[PBEsol ΔSCF on r2SCAN+rVV10 geometries] Ir(111)-(2×2)-O (θ = 1/4, fcc sites), C atom (in CH3; bonded to 3 H, and to Ir of the surface; one of 2 alike) of reacted InMe3 (split into CH3In (on Ir) and 2 × CH3 (on Ir)), coverage 0.98 per nm² (remark: not checked against measurements; other products may be lower): shift in carbon 1s binding energy from that of carbon bonded to 3 H and In in trimethylindium vapour, on adding the work function of the surface without the adsorbate = -0.80 eV
[r2SCAN ΔSCF on r2SCAN+rVV10 geometries] clean Co(0001), C atom (in C5MoO5; bonded to O and Mo, and to 3 Co of the surface; one of 2 alike) of reacted Mo(CO)6 (split into C5MoO5 (on Co) and CO (on Co)), coverage 1.19 per nm² (remark: not checked against measurements; other products may be lower): C 1s core-level shift (work function of the adsorbate-free surface added) with respect to C bound to O and Mo in gaseous molybdenum hexacarbonyl = -3.24 eV, initial-state part of the C 1s shift (relative to C bonded to O and Mo in gaseous hexacarbonylmolybdenum, after adding the adsorbate-free surface's work function) = -0.02 eV, final-state (screening) part of the C 1s shift (relative to C bonded to O and Mo in gaseous hexacarbonylmolybdenum, after adding the adsorbate-free surface's work function) = -3.22 eV
[r2SCAN ΔSCF on r2SCAN+rVV10 geometries] clean Mo(110), C atom (bonded to 2 H, O and C) of intact adsorbed EtOH, coverage 0.89 per nm² (remark: not checked against measurements): core-level C 1s binding-energy shift (relative to C bonded to 2 H, O and C in gaseous EtOH, after adding the adsorbate-free surface's work function) = -0.94 eV, initial-state part of the C 1s shift (relative to C bonded to 2 H, O and C in gaseous EtOH, after adding the adsorbate-free surface's work function) = 1.89 eV, final-state (screening) part of the C 1s shift (relative to C bonded to 2 H, O and C in gaseous EtOH, after adding the adsorbate-free surface's work function) = -2.83 eV
[PBEsol ΔSCF on r2SCAN+rVV10 geometries] bare cubic TaN(100), distorted, C atom (in C4F2; bonded to 2 C, and to Ta of the surface) of reacted hexafluorobutadiene (split into C4F2 (on N and Ta) and 4 × F (on Ta)), coverage 0.65 per nm² (remark: not checked against measurements; the thin slab distorts; the surface is metastable, as it has a lower form; the slab is probably too thin, so it may be 0.4 eV off; other products may be lower): core-level C 1s binding-energy shift (relative to C bonded to 2 C and F in gaseous C4F6, after adding the adsorbate-free surface's work function) = -7.31 eV